| Crystal | Space group | Theory | Energy of mixing from ZrGe2 and ZrSi2 in the Cmcm structure [meV/atom] |
|---|---|---|---|
| Zr2Si3Ge | Pm | MACE-MPA-0 (machine-learned potential) | 2.533 |